Calculated properties

1. clean ZrN(100), ordered monolayer of the carboxylic acid C7H6O2 (R-COOH → RCOO* + ½ H2, R = phenyl), 3.82 molecules per nm², 2 per cell: rev-vdW-DF2 (remark: this kind of calculation missed its lab check) monolayer thickness (from the uncoated surface's top atom to the molecules', not counting H) 7.0 Å
2. bare Rh(111), ordered monolayer of the thiol C11H25NS (R-SH → RS* + ½ H2, R = 11-aminoundecyl), 5.36 molecules per nm², 1 per cell: rev-vdW-DF2 (remark: this kind of calculation missed its lab check) monolayer thickness (from the uncoated surface's top atom to the molecules', not counting H) 17.2 Å
3. bare α-Al2O3(0001) slab, ordered monolayer of the carboxylic acid C8H8O2 (R-COOH → RCOO* + H*, R = benzyl, H* on a surface anion), 5.11 molecules per nm², 2 per cell: rev-vdW-DF2 (remark: this kind of calculation missed its lab check; includes a rearrangement of the surface) monolayer thickness (from the uncoated surface's top atom to the molecules', not counting H) 7.8 Å
4. bare (111)-oriented nickel surface, ordered monolayer of the alcohol C10H5F17O (R-OH → RO* + ½ H2, R = 1H,1H,2H,2H-perfluorodecyl), 2.4 molecules per nm², 1 per cell: rev-vdW-DF2 (remark: this kind of calculation missed its lab check) monolayer thickness (from the uncoated surface's top atom to the molecules', not counting H) 10.6 Å
5. bare (111)-oriented palladium surface, ordered monolayer of the phosphonic acid C12H27O3P (R-PO(OH)2 → RPO3H* + ½ H2, R = dodecyl), 3.81 molecules per nm², 1 per cell: rev-vdW-DF2 (remark: this kind of calculation missed its lab check; r2SCAN+rVV10's magnetism here may be an artefact) monolayer thickness (from the uncoated surface's top atom to the molecules', not counting H) 13.0 Å
6. (111)-oriented silicon passivated with one hydrogen atom on each topmost atom, ordered monolayer of the alkene C13H24 (Si-H* + R-CH=CH2 → Si-CH2CH2R*, R = undec-10-enyl), 3.13 molecules per nm², 2 per cell: rev-vdW-DF2 (remark: this kind of calculation missed its lab check) monolayer thickness (from the uncoated surface's top atom to the molecules', not counting H) 10.6 Å